| compound | functional | remark | result |
|---|---|---|---|
| SiCl2F/RhSi(011) (MnP-type, Si-terminated, axes b < a < c) | rev-vdW-DF2 | some starts fell apart, so it may be short-lived | minimum bond length from adsorbed-species silicon to surface rhodium 2.32 angstrom; d_F–Si of the adsorbed species 1.62 angstrom; d_Si–Cl of the adsorbed species 2.10 angstrom |
| SiSiSi on the (111) surface of rhodium | rev-vdW-DF2 | an adsorbate's atoms are at most weakly bonded to each other | minimum bond length from adsorbed-species silicon to surface rhodium 2.31 angstrom; Si–Si bond distance in the adsorbate 2.81 angstrom |